Calculated properties

1. triclinic Mo3Na2Te4 in P-1, (1 0 0) facet: r²SCAN+rVV10 (remark: may be polar) E_surf 0.5 J m-2